DFT results

According to optB88-vdW, a sheet of SiP has an ionization potential (IP) of 6.1 eV.
At the DFT-LDA level, ScInAlN3 (scandium indium aluminum nitride) [P3m1, No. 156] shows a direction-averaged optical dielectric constant of 8.385, a static refractive index n(0) averaged over directions of 2.896 and a double refraction (n_e − n_o) of 0.004.
According to PW91, Sn_Al in V2AlC MAX phase [P6_3/mmc, No. 194] (sublattice concentration 1/8) has a DOS within ~0.4 eV of E_F of 0.580 states/eV per atom.
According to DFT-LDA, a (100)-oriented surface of Pd4S (palladium sulfide) [P-42_1c, No. 114] (5.1-Å-thick slab) has an E_vac − E_F of 5.4 eV.